[DFT-HSE06] rhombohedral Bi2Te3 in R-3m, Na on Bi's site: distance from the Na atom to its nearest neighbour, Te (charge -2) = 3.13 Å, displacement of the Na atom from the lattice site (charge -2) = 0.02 Å